HSE06 predicts that B on Si's site next to C on N's site in β-Si3N4 [P63/m] (in its lowest form at each charge) (remark: the supercell may bias an open shell's anisotropy; not checked against measurements) has a formation enthalpy change ΔHf of the defect (q = +1, EF = E_VBM) at -1.5% hydrostatic volumetric strain of -64 meV, a formation enthalpy change ΔHf of the defect (q = +1, EF = E_VBM) at +1.5% hydrostatic volumetric strain of 50 meV, a change in defect formation energy at -2% biaxial strain in the (001) plane for charge state +1, with the Fermi level at the VBM of 327 meV, a change in defect formation energy at +2% biaxial strain in the (001) plane for charge state +1, with the Fermi level at the VBM of -492 meV, a change in defect formation energy at -1% strain under uniaxial stress along [100] for charge state +1, most favorable orientation, Fermi level at the VBM of 22 meV and a change in defect formation energy at +1% strain under uniaxial stress along [100] for charge state +1, most favorable orientation, Fermi level at the VBM of -88 meV.

HSE06 gives H in an interstitial position in quartz (silica) [P3₂21] (in its lowest form at each charge) (remark: not checked against measurements) a formation enthalpy change ΔHf of the defect (q = -1, EF = E_VBM) at -1.5% hydrostatic volumetric strain of 57 meV, a formation enthalpy change ΔHf of the defect (q = -1, EF = E_VBM) at +1.5% hydrostatic volumetric strain of -62 meV, a change in defect formation energy at -2% biaxial strain in the (001) plane for charge state -1, with the Fermi level at the VBM of 125 meV, a change in defect formation energy at -1% strain under uniaxial stress along [100] for charge state -1, most favorable orientation, Fermi level at the VBM of 10 meV and a change in defect formation energy at +1% strain under uniaxial stress along [100] for charge state -1, most favorable orientation, Fermi level at the VBM of -91 meV.

HSE06 predicts that Co at a substitutional site in germanium-I (in its lowest form at each charge) has a formation enthalpy change ΔHf of the defect (q = -1, EF = E_VBM) at -1.5% hydrostatic volumetric strain of -10 meV, a formation enthalpy change ΔHf of the defect (q = -1, EF = E_VBM) at +1.5% hydrostatic volumetric strain of 6 meV, a change in defect formation energy at -2% biaxial strain in the (001) plane, most favorable orientation, charge state -1, Fermi level at the VBM of -230 meV, a change in defect formation energy at +2% biaxial strain in the (001) plane, most favorable orientation, charge state -1, Fermi level at the VBM of -296 meV and a change in defect formation energy at +1% strain under uniaxial stress along [110] for charge state -1, most favorable orientation, Fermi level at the VBM of -69 meV.

HSE06 gives the vacancy–B complex (V_{Mg}–B_{Mg}) in magnesium oxide [Fm3̄m] (in its lowest form at each charge) (remark: the supercell may bias an open shell's anisotropy; not checked against measurements) a ΔEf (q = 0) at a hydrostatic volume change ΔV/V0 = -1.5% of 16 meV, a ΔEf (q = 0) at a hydrostatic volume change ΔV/V0 = +1.5% of -30 meV, a change in defect formation energy at -2% biaxial strain in the (001) plane, most favorable orientation, charge state 0 of -76 meV, a formation energy at -1% strain under [110] uniaxial stress relative to the unstrained crystal, charge state 0, energetically most favourable orientation of -46 meV and a formation energy at +1% strain under [110] uniaxial stress relative to the unstrained crystal, charge state 0, energetically most favourable orientation of -49 meV.

HSE06 gives Au in an interstitial position in alpha-gallium nitride (in its lowest form at each charge) (remark: not checked against measurements) a ΔEf (q = 0) at a hydrostatic volume change ΔV/V0 = -1.5% of 460 meV, an E_form(ε_biax = +2%) − E_form(ε_biax = 0), (001) plane, q = 0 of -974 meV, a formation energy at -1% strain under [100] uniaxial stress relative to the unstrained crystal, charge state 0, energetically most favourable orientation of 130 meV and a formation energy at +1% strain under [100] uniaxial stress relative to the unstrained crystal, charge state 0, energetically most favourable orientation of -215 meV.

HSE06 predicts that the O–B complex (Oᵢ–B_{C}) in 4H-silicon carbide [P6₃mc] (in its lowest form at each charge) (remark: not checked against measurements) has a formation enthalpy change ΔHf of the defect (q = +1, EF = E_VBM) at -1.5% hydrostatic volumetric strain of 268 meV, a formation enthalpy change ΔHf of the defect (q = +1, EF = E_VBM) at +1.5% hydrostatic volumetric strain of -261 meV, a change in defect formation energy at -2% biaxial strain in the (001) plane for charge state +1, with the Fermi level at the VBM of 826 meV, a change in defect formation energy at +2% biaxial strain in the (001) plane for charge state +1, with the Fermi level at the VBM of -669 meV, a change in defect formation energy at -1% strain under uniaxial stress along [100] for charge state +1, most favorable orientation, Fermi level at the VBM of 177 meV and a change in defect formation energy at +1% strain under uniaxial stress along [100] for charge state +1, most favorable orientation, Fermi level at the VBM of -138 meV.

HSE06 predicts that a Hf vacancy in polar orthorhombic hafnium oxide [Pca2₁] (in its lowest form at each charge) (remark: a doubtful state; not checked against measurements) has a formation enthalpy change ΔHf of the defect (q = -4, EF = E_VBM) at -1.5% hydrostatic volumetric strain of 227 meV, a formation enthalpy change ΔHf of the defect (q = -4, EF = E_VBM) at +1.5% hydrostatic volumetric strain of -231 meV, a change in defect formation energy at -2% biaxial strain in the (001) plane for charge state -4, with the Fermi level at the VBM of 142 meV, a change in defect formation energy at +2% biaxial strain in the (001) plane for charge state -4, with the Fermi level at the VBM of -363 meV, a formation energy relative to the unstrained crystal at -1% strain under [100] uniaxial stress, charge -4, Fermi energy at the valence band edge of -25 meV and a formation energy relative to the unstrained crystal at +1% strain under [100] uniaxial stress, charge -4, Fermi energy at the valence band edge of 11 meV.

HSE06 predicts that C on O's site next to Ti on Ga's site in beta-Ga2O3 [C2/m] (in its lowest form at each charge) (remark: not checked against measurements) has a formation enthalpy change ΔHf of the defect (q = -1, EF = E_VBM) at -1.5% hydrostatic volumetric strain of 163 meV, a formation enthalpy change ΔHf of the defect (q = -1, EF = E_VBM) at +1.5% hydrostatic volumetric strain of -162 meV, a change in defect formation energy at -2% biaxial strain in the (001) plane for charge state -1, with the Fermi level at the VBM of 299 meV, a change in defect formation energy at +2% biaxial strain in the (001) plane for charge state -1, with the Fermi level at the VBM of -399 meV, a formation energy relative to the unstrained crystal at -1% strain under [100] uniaxial stress, charge -1, Fermi energy at the valence band edge of 44 meV and a formation energy relative to the unstrained crystal at +1% strain under [100] uniaxial stress, charge -1, Fermi energy at the valence band edge of -44 meV.